Simulation summary

G0W0@r2SCAN predicts that t-zirconium(IV) oxide has a complexity factor of the holes by G0W0 of 12.6, a hole mass by G0W0, in the lightest direction of 0.98 mₑ, a hole mass by G0W0, in the heaviest direction of 3.20 mₑ, an assured complexity factor of the holes by G0W0 of 3.2 and an assured density-of-states mass of the holes by G0W0 of 3.73 mₑ.

r2SCANh predicts that BaLa2ZnTe5 (space group I4/mcm) has a net moment of 0.00 μB per atom.

r2SCAN's bands fitted to HSE06's (with spin-orbit coupling) predicts that triclinic Ag3CuSi2Te6 (space group P1, No. 1) has a band gap of the bands used, in HSE06 with spin-orbit coupling of 0.76 eV.

DD-RSH-CAM with spin-orbit coupling gives orthorhombic Li6WNiAs4 (lithium tungsten nickel arsenide) (space group I222, No. 23) a computed excess of the least direct gap over the band gap by DD-RSH-CAM of 0.32 eV.

r2SCAN gives triclinic Co2Pd3O9 (cobalt palladium oxide) (space group P-1, No. 2) a density of 6.97 g/cm³ and a cohesive energy of 4.10 eV/atom.

PBEsol predicts that monoclinic Sc7O2N5 (space group C2/m, No. 12) has an energy of formation of -2.46 eV per atom.

PBEsol gives Li2PdCuH6 (space group Fm-3m) a bulk modulus of 84 GPa.

r2SCAN+rVV10 gives the monoclinic silicon(IV) sulfide(100) surface (space group P2_1/c, No. 14) an ionization potential of 6.79 eV.

vdW-DF3-opt2 predicts that Nb4C3Cl2 (space group P-3m1) has a density of 6.38 g/cm³, an energy above competing phases of 8 meV/atom and a states at Fermi level of 0.35 per eV per atom.

r2SCAN gives V11RuSi4 (space group I-42m) a net moment of 0.00 μB per atom.

r2SCAN predicts that CuAuSiTe3 (space group Cc) has a volume of 27.7 Å³ per atom.

isotropic Eliashberg theory in r2SCAN gives Nb2ReRu (space group Fm-3m) a superconducting temperature by isotropic Eliashberg theory in r2SCAN of 12.9 K.

r2SCAN predicts that a (010)-oriented surface of orthorhombic SrLaRh2O6 (strontium lanthanum rhodium oxide) (space group Pmn2_1, No. 31) has a work function of 4.88 eV.

r2SCAN, with independent particles predicts that Ir2B (space group P42/mnm) has a film's extinction coefficient k at 365 nm of 2.54 and a film's refractive index n at 365 nm of 2.33.

r2SCAN gives tetragonal carbon dioxide (space group I-42d, No. 122) (temperature: 300) a lattice thermal conductivity along c at 300 K by the Boltzmann equation in r2SCAN of 132.45 W/(m K).

r2SCAN gives cubic Mn-Fe compound MnFe2 (space group Fd-3m, No. 227) an energy of formation of 0.13 eV per atom.

Boltzmann equation in r2SCAN+rVV10 predicts that monoclinic Cs2PbGe (cesium lead germanide) (space group C2, No. 5) (temperature: 300) has a mean lattice thermal conductivity in r2SCAN with dispersion forces at 300 K of 0.21 W/(m K), a lattice thermal conductivity in its worst direction at 300 K by the Boltzmann equation in r2SCAN of 0.19 W/(m K), a ratio of the best direction's lattice thermal conductivity to the worst's at 300 K by the Boltzmann equation in r2SCAN of 1.26, a mean width of the phonons, as a share of their frequency, at 300 K by the Boltzmann equation in r2SCAN of 7.16 % and a share of the lattice thermal conductivity that is tunnelling between modes at 300 K by the Boltzmann equation in r2SCAN of 43.79 %.

r2SCAN predicts that Os5Al3 (space group P4/mmm) has a shear modulus of 157 GPa and a Young's modulus of 399 GPa.

r2SCAN+U predicts that monoclinic CaCo6O12 (calcium cobalt oxide) (space group C2/m, No. 12) has a largest atomic moment of 1.00 μB, a magnetisation of 0.00 T and a lead of parallel spins over the best other order of -20 meV per magnetic atom.

HSE06 gives monoclinic NbSbO5 (space group P2_1/c, No. 14) a computed least direct gap of 4.36 eV, a computed band gap with spin-orbit coupling of 4.36 eV, a density of 5.90 g/cm³ and an energy above competing phases of -18 meV/atom.

HSE06 predicts that monoclinic K2Hf3O6(O2) (space group C2/m, No. 12) (remark: without LO-TO splitting) has a top optical phonon of 954 cm⁻¹.

Boltzmann equation in r2SCAN+rVV10 predicts that monoclinic TlGeTe2 (space group P2_1/c, No. 14) (temperature: 300) has a mean lattice thermal conductivity in r2SCAN with dispersion forces at 300 K of 0.39 W/(m K), a lattice thermal conductivity in its worst direction at 300 K by the Boltzmann equation in r2SCAN of 0.33 W/(m K), a ratio of the best direction's lattice thermal conductivity to the worst's at 300 K by the Boltzmann equation in r2SCAN of 1.58, a mean width of the phonons, as a share of their frequency, at 300 K by the Boltzmann equation in r2SCAN of 4.46 % and a share of the lattice thermal conductivity that is tunnelling between modes at 300 K by the Boltzmann equation in r2SCAN of 19.06 %.

HSE06 predicts that rhombohedral TlHg3Cd3SnAs3Se12 (space group R3, No. 146) has a computed band gap of 2.54 eV.

r2SCAN+rVV10 gives monoclinic ordered ZnSnSb0.5As1.5 (space group C2, No. 5) a volume of 26.4 Å³ per atom.

HSE06 gives rhombohedral Tm6SeO12 (space group R-3, No. 148) (remark: 4f levels left out) a computed band gap of 4.16 eV.

r2SCAN predicts that tetragonal ordered BeSn0.5Ge0.5P2 (space group I-4, No. 82) has an energy of formation of -0.30 eV per atom.

HSE06 predicts that orthorhombic ordered CdSe0.25S0.75 (space group Pmn2_1, No. 31) has a computed least direct gap of 2.04 eV.

r2SCANh predicts that Na2InSbS4 (space group R-3m) has a volume of 21.8 Å³ per atom.

r2SCANh predicts that orthorhombic Ti7Ta4O24 (titanium tantalum oxide) (space group Pmmm, No. 47) has a net moment of 0.00 μB per atom.

r2SCAN, intrinsic part, bands filled at 300 K gives Hf5N2 (space group C2/c) a spin Hall conductivity in r2SCAN with the spin along its own flow of 94 ħ/e S/cm and a spin Hall conductivity in r2SCAN of -193 ħ/e S/cm.

r2SCAN+U predicts that triclinic ordered W0.5Mo0.5O3 (space group P-1, No. 2) has a bulk modulus of 44 GPa.

r2SCAN predicts that monoclinic Cu2AgP6 (copper silver phosphide) (space group P2_1/c, No. 14) has a bulk modulus of 86 GPa.